the reaction Si(CH3)(N(CH3)2)* → N(CH3)2* + SiCH3* on Mo(110) by rev-vdW-DF2 -> Si-N distance in the transition state (breaking bond) 2.50 Å, magnitude of the transition state's imaginary frequency (rigid slab) 109 cm-1, net Bader charge on the adsorbate in the transition state -0.48 e, zero-point correction to the forward barrier -0.04 eV
reaction Si(CH3)(N(C(CH3)(NCH(CH3)2))(CH(CH3)2))* → iPr-amd* + SiCH3* on Co(0001), iPr-amd: N,N'-diisopropylacetamidinate by rev-vdW-DF2 -> Si-N distance in the transition state (breaking bond) 2.60 Å, magnitude of the transition state's imaginary frequency (rigid slab) 98 cm-1, net Bader charge on the adsorbate in the transition state -0.01 e, zero-point correction to the forward barrier -0.03 eV